Simulation summary

one-shot HSE06 on r2SCAN+rVV10 orbitals and geometries run on free-standing ZrO2 slab (parent phase: polar orthorhombic Pca21, orientation: (110), cation layers: 8), polar axis: c, adsorbed H2O: 2 per face, cell area: 37 Å² (remark: not checked against measurements) finished: E − E_ref (ref.: bulk monoclinic P21/c with isolated H2O at 0 K) = 81.7 meV per cation, relative energy of the parent bulk polymorph, referenced to bulk monoclinic P21/c = 62.4 meV per cation
RPBE//rev-vdW-DF2 run on the reaction CH3CO* → CH3* + CO* on Ru(10-11) finished: activation barrier relative to the adsorbed reactant = 1.06 eV
B3LYP-D4/C-PCM with 12 explicit outer waters run on [Sn(NO3)(OH)3(H2O)2]⁰(aq), octahedral, singlet, ligand bound by 1 O; ligand, in any protonation state: nitrate finished: average Sn–O(ligand) bond length = 2.239 Å, ⟨r(Sn–O_OH)⟩ = 2.028 Å, average tin–water bond length = 2.150 Å, number of hydrogen bonds donated to outer-sphere water molecules = 6, n_HB accepted from outer-shell waters = 6
HSE06 on r2SCAN geometries run on low-density non-crystalline InGaZnO4 (mass density 5.24 g/cm³), In atom (bonded to 5 O; 2.64 Å from the defect) at an O vacancy holding two H (charge +2; as one H on metal and a hydroxyl; the missing O was bonded to 2 In and 2 Zn; nearest metals In at 2.0 Å, In at 2.2 Å, Zn at 2.2 Å, Zn at 2.3 Å and Ga at 3.4 Å) (remark: such values missed their lab check, which had only other elements; a learned potential made the glass) finished: quadrupole coupling constant C_Q of ¹¹⁵In = -230 MHz